Calculated properties

According to ωB97M-V/SMD//B3LYP-D4 with no outer waters, the aqueous conversion of [V(C2H4O2)(OH)(H2O)4]²⁺ (octahedral, triplet, ligand bound by 1 carboxyl O, protonated at carboxyl O) to [V(C2H3O2)(H2O)6]²⁺ (capped trigonal prismatic, triplet, ligand bound by 1 carboxyl O) (balanced by liquid water; ligand, in any protonation state: acetate) (remark: not checked against measurements) has a standard Gibbs energy change at 25 °C of 37.6 kJ/mol.
According to ωB97M-V/SMD//B3LYP-D4 with no outer waters, the aqueous conversion of [In(C6H18N4)(H2O)2]³⁺ (distorted octahedral, singlet, ligand bound by 4 amine N) to [In(C6H18N4)(H2O)3]³⁺ (capped trigonal prismatic, singlet, ligand bound by 4 amine N) (balanced by liquid water; ligand, in any protonation state: triethylenetetramine) (remark: not checked against measurements) has a standard Gibbs energy change at 25 °C of 10.0 kJ/mol.
According to LC-ωPBE-D3(BJ)/SMD//B3LYP-D4 with no outer waters, the aqueous conversion of [Ce(C2H5O7P2)(OH)(H2O)4] (dodecahedral, singlet, ligand bound by 3 phosphoryl O, protonated at alcohol O and phosphoryl O) to [Ce(C2H5O7P2)(OH)(H2O)3] (pentagonal bipyramidal, singlet, ligand bound by 3 phosphoryl O, protonated at alcohol O and phosphoryl O) (balanced by liquid water; ligand, in any protonation state: 1-hydroxyethane-1,1-diphosphonate) (remark: not checked against measurements) has a standard Gibbs energy change at 25 °C of -9.9 kJ/mol.
At the ωB97M-V/SMD//B3LYP-D4 with no outer waters level, the aqueous conversion of [NbO(C2H4NO2)(C2H5NO2)(OH)2] (distorted octahedral, singlet, ligand bound by 1 amine N and 2 carboxyl O, protonated at amine N) to [NbO(C2H4NO2)2(OH)] (octahedral, singlet, ligand bound by 2 amine N and 2 carboxyl O) (balanced by liquid water; ligand, in any protonation state: glycinate) (remark: not checked against measurements) shows a standard Gibbs energy change at 25 °C of 6.2 kJ/mol.